Computed values

When TiO2 (anatase) with mixed substitutional and interstitial Zn doping (1 in place of Ti and 1 interstitial per 16 f.u.) (lowest-energy configuration found, zero stress, space group Pmm2, ideal anatase axes a ≤ b) is calculated with r2SCAN+rVV10 (remark: not checked against measurements; functionals give different space groups; the cell is polar, so this may be a frozen ferroelectric's response; includes local shifts around the defects), the ionic contribution to the polarization based on formal charges is 3.2 μC/cm2.